When an iron substitutional on zinc in IGZO (ZnInGaO₄) (R3m) (ordered model, q = +2, spin moment 4 μ_B, without phonon-carrier scattering, n_def = 1×10²⁰ cm⁻³) is calculated with PBEsol (partly with r²SCAN force constants) + T-matrix and Boltzmann transport (remark: the same calculation in r2SCAN missed its lab check on dopants that give free carriers; the defect's scattering is probably a little low; leaves out scattering by the defect's spin or reorientation; the real, disordered material conducts heat much less well), the mean phonon-defect scattering rate at 0.5 THz (force-constant perturbation only) is 0.027 ns⁻¹ and the mean phonon-defect scattering rate at 1 THz (force-constant perturbation only) is 0.49 ns⁻¹.